First-principles data

Na₂CO₃ in No. 2, V_C× defect, 36-atom host supercell
functional: PBE
average outward relaxation of the first-neighbor shell around the defect: -0.338 Å
max. displacement of host atoms: 0.899 Å

WCr2Si6 in C222, neutral W vacancy, 36-atom cell
functional: PBEsol
average outward relaxation of the first-neighbor shell around the defect: -0.092 Å
max. displacement of host atoms: 0.141 Å

Hg₆Se₅Te in No. 156, V_Hg× defect (site 5 of 6), 36-atom host supercell
functional: r2SCAN
average outward relaxation of the first-neighbor shell around the defect: -0.170 Å
max. displacement of host atoms: 0.258 Å

ordered ZnSn₀.₅Ge₀.₅O₃ in No. 146, V_Ge× defect, 40-atom host supercell
functional: PBE
average outward relaxation of the first-neighbor shell around the defect: 0.191 Å
max. displacement of host atoms: 0.389 Å

ordered W₀.₅Mo₀.₅N in No. 156, V_Mo× defect (site 2 of 2), 32-atom host supercell
functional: PBE
average outward relaxation of the first-neighbor shell around the defect: -0.022 Å
max. displacement of host atoms: 0.148 Å

ordered In₀.₂₅Ga₀.₇₅Se₀.₇₅S₀.₂₅ in No. 156, V_Ga× defect (next to 1 Ga and 3 Se), 32-atom host supercell
functional: PBE+D3(BJ)
average outward relaxation of the first-neighbor shell around the defect: -0.290 Å
max. displacement of host atoms: 1.368 Å

PdTe₂ in No. 205, V_Pd× defect, 24-atom host supercell
functional: rev-vdW-DF2
average outward relaxation of the first-neighbor shell around the defect: -0.043 Å
max. displacement of host atoms: 0.062 Å

Al4PAs3 in Amm2, neutral P-on-As antisite (site 2 of 2), 64-atom cell
functional: PBEsol
average outward relaxation of the first-neighbor shell around the defect: -0.063 Å
max. displacement of host atoms: 0.063 Å

ordered In₀.₅Ga₀.₅N in No. 156, V_N× defect (site 4 of 8), 48-atom host supercell
functional: PBEsol
average outward relaxation of the first-neighbor shell around the defect: -0.070 Å
max. displacement of host atoms: 0.175 Å

MAX-phase Mo₂GaC, V_C× defect, 32-atom host supercell
functional: r2SCAN
average outward relaxation of the first-neighbor shell around the defect: -0.124 Å
max. displacement of host atoms: 0.125 Å

AuAg₇ in No. 25, V_Au× defect, 32-atom host supercell
functional: PBEsol
average outward relaxation of the first-neighbor shell around the defect: -0.037 Å
max. displacement of host atoms: 0.049 Å

ordered In₀.₇₅Al₀.₂₅P₀.₂₅As₀.₇₅ in No. 156, Al_P× defect, 32-atom host supercell
functional: PBEsol
average outward relaxation of the first-neighbor shell around the defect: 0.108 Å
max. displacement of host atoms: 0.224 Å

MgZn4S4Se in Cm, neutral S vacancy (site 3 of 4), 30-atom cell
functional: PBEsol
average outward relaxation of the first-neighbor shell around the defect: -0.231 Å
max. displacement of host atoms: 0.535 Å

CuPt in No. 123, V_Pt× defect (next to 4 Cu and 8 Pt), 24-atom host supercell
functional: PBE
average outward relaxation of the first-neighbor shell around the defect: -0.053 Å
max. displacement of host atoms: 0.106 Å

ordered In₀.₅Ga₀.₂₅Al₀.₂₅P in No. 82, V_In× defect (site 1 of 2), 32-atom host supercell
functional: PBEsol
average outward relaxation of the first-neighbor shell around the defect: 0.041 Å
max. displacement of host atoms: 0.116 Å

Si₃C₂ in No. 166, V_C× defect (site 2 of 2), 40-atom host supercell
functional: PBE
average outward relaxation of the first-neighbor shell around the defect: -0.022 Å
max. displacement of host atoms: 0.187 Å